| Crystal | Symmetry | Case | Functional | Remark | Result | measured |
|---|---|---|---|---|---|---|
| PbSnSSe (11-20) surface | R3m, No. 160 | 8.5 Å film | PET-MAD-S 1.6 (machine-learned potential) | - | surface energy 0.19 J/m^2 | - |
| lithium molybdenum aluminum oxide Li3Mo2AlO6 | C2/m, No. 12 | (100) facet, 9.0 Å film | PBE | doubtful: it includes the strain energy of another functional's geometry | surface energy 2.22 J/m^2 | - |
| corundum-type indium oxide | - | - | PBE+D3 | - | theoretical maximum bandgap in the neighbourhood of the Fermi energy 0.882 eV; theoretical E_LUMO − E_HOMO 0.882 eV | band gap = 3.0 eV (corundum type, approximate) |
| H4SnN2F2 | C2/m, No. 12 | two-dimensional (2D) nanosheet, 1 layer | vdW-DF-C09 | - | electron band mass 0.47 m0 | - |
| hexagonal diamond tin (10-11) surface | P6_3/mmc, No. 194 | 8.8 Å film, hydrogen-capped | LDA | - | conduction band minimum below the vacuum level 4.05 eV | - |
| ordered AuAl1.25Ga0.75 | P-43m, No. 215 | - | SevenNet-l3i5 (machine-learned potential) | - | cell volume per atom 19.0 Å³ per atom | - |
| ordered Cd0.2Zn0.8Se | I-4m2, No. 119 | - | PBE | - | cell parameter a 4.112 angstrom; cell length c 29.29 angstrom; D_calc 5.157 g/cc; average nearest-neighbor distance 2.508 angstrom; smallest interatomic separation 2.488 angstrom | - |
| In5GaAs6 | Pm | - | PBEsol+D3(BJ) | - | theoretical band gap 0.00 eV | - |
| YBr (yttrium monobromide) | P-3m1, No. 164 | point defect La_Y, 12.5% La | r2SCAN | doubtful: the cells may differ in a second way, such as a distortion that only some of them made, so their differences needn't come from the stated change | DOS near EF (about ±0.4 eV) 0.798 states/eV per atom | - |
| potassium silver sulfide K2Ag4S3 | C2/m, No. 12 | - | PET-OMAD-S (machine-learned potential) | - | E_form -0.50 eV per atom | - |
| ferroelectric lithium tantalate | R3c, No. 161 | - | WC | doubtful: it includes the strain energy of another functional's geometry | E_form -2.74 eV per atom | formation enthalpy = -1419.2 kJ/mol, or -2.9418 eV/atom (hexagonal, 298 K) |
| ordered Sc0.5Ga0.25Al0.25N | P3m1, No. 156 | - | HSEsol | - | theoretical minimum direct band gap 4.010 eV | - |